First-principles data

non-crystalline Sb₂₃As₁₇P₉Se₅₁
functional: r2SCAN+rVV10
remark: a learned potential made the glass
mean Born charge (As): 1.18 e
mean Born charge (P): 0.59 e
mean Born charge (Sb): 3.03 e
mean Born charge (Se): -1.93 e

amorphous Si38Sr34La28 oxide
functional: DFT-r2SCAN
remark: a learned potential made the glass
formation energy: -3.313 eV/atom

non-crystalline Hf₀.₉Al₀.₀₅Si₀.₀₅O₀.₇₉N₀.₇₉
functional: r2SCAN+rVV10
remark: a learned potential made the glass
electronic dielectric constant: 5.80
static dielectric constant: 23.9

non-crystalline 39.8Bi₂O₃–49.6PbO–10.5Ta₂O₅ (mol%)
functional: r2SCAN with HSE06's shift
remark: a learned potential made the glass
calculated Tauc gap: 3.161 eV
refractive index at 633 nm: 2.280

non-crystalline As₄₇Ge₂₂Se₃₁
functional: r2SCAN+rVV10
remark: a learned potential made the glass
density: 4.68 g/cm³

non-crystalline Hf₀.₇Mg₀.₃O₁.₀₁₆N₀.₄₅₆
functional: DFT-r2SCAN
remark: a learned potential made the glass
static dielectric constant: 19.116

non-crystalline 43.9HfO₂–34.1ZrO₂–12.2Y₂O₃–9.8Sc₂O₃ (mol%)
functional: r2SCAN+rVV10
remark: a learned potential made the glass
harmonic heat capacity (100 K): 0.151 J/(g K)
harmonic heat capacity (150 K): 0.233 J/(g K)
harmonic heat capacity (200 K): 0.296 J/(g K)
harmonic heat capacity (250 K): 0.343 J/(g K)
harmonic heat capacity (300 K): 0.376 J/(g K)
harmonic heat capacity (400 K): 0.417 J/(g K)

amorphous La2Si2O7, V on La's site, mean over sites
functional: DFT-r2SCAN
remark: the same calculation in HSE06 failed its lab check; a learned potential made the glass
transition level above valence band (+2/+1): 1.21 eV
transition level above valence band (+1/0): 2.15 eV
transition level above valence band (0/-1): 3.22 eV

non-crystalline As₃₃Sb₂₆Se₄₁
functional: r2SCAN+rVV10
remark: a learned potential made the glass
mean Born charge (As): 0.25 e
mean Born charge (Sb): 2.86 e
mean Born charge (Se): -2.02 e

non-crystalline Ge₁₈P₇Te₇₅
functional: r2SCAN+rVV10
remark: a learned potential made the glass; its conductivities tend to be high
Cahill-Pohl minimum thermal conductivity at 300 K: 0.24 W/(m K)
Cahill-Pohl minimum thermal conductivity at high temperature: 0.24 W/(m K)
longitudinal speed of sound: 2.22 km/s
transverse speed of sound: 1.20 km/s

non-crystalline Al₀.₆₅Ca₀.₁₉B₀.₁₆O₁.₃₀₂N₀.₀₆₉
functional: r2SCAN+rVV10
remark: a learned potential made the glass
harmonic heat capacity (100 K): 0.262 J/(g K)
harmonic heat capacity (150 K): 0.428 J/(g K)
harmonic heat capacity (200 K): 0.571 J/(g K)
harmonic heat capacity (250 K): 0.687 J/(g K)
harmonic heat capacity (300 K): 0.781 J/(g K)
harmonic heat capacity (400 K): 0.914 J/(g K)

non-crystalline B₃₆N₂₇H₂₁Si₁₆ (2.786 g/cm3)
functional: r2SCAN+rVV10
remark: a learned potential made the glass; the glass is under strong stress
harmonic heat capacity (100 K): 0.161 J/(g K)
harmonic heat capacity (150 K): 0.337 J/(g K)
harmonic heat capacity (200 K): 0.523 J/(g K)
harmonic heat capacity (250 K): 0.703 J/(g K)
harmonic heat capacity (300 K): 0.866 J/(g K)
harmonic heat capacity (400 K): 1.13 J/(g K)

non-crystalline 78.8SiO₂–16.4Sc₂O₃–4.8Ta₂O₅ (mol%)
functional: DFT-HSE06
remark: a learned potential made the glass
calculated gap with tail states: 5.541 eV

non-crystalline B₅₉N₄₁ (3.317 g/cm3)
functional: r2SCAN+rVV10
remark: a learned potential made the glass
Young's modulus: 678.722 GPa
mean coordination: 4.212
mean bond length: 1.586 Å
formation energy: -0.602 eV/atom
pressure: 27.558 GPa

non-crystalline Ge₄₃Se₃₆Te₂₁
functional: r2SCAN with HSE06's shift
remark: a learned potential made the glass; this method failed a lab check: Tauc gap, between like materials
calculated Tauc gap: 0.831 eV

amorphous Si61Al24Ca15 oxynitride with 16% N
functional: r2SCAN+rVV10
remark: a learned potential made the glass
Cahill-Pohl minimum thermal conductivity at 300 K: 1.2 W/(m K)
Cahill-Pohl minimum thermal conductivity at high temperature: 1.4 W/(m K)
longitudinal speed of sound: 6.55 km/s
transverse speed of sound: 3.79 km/s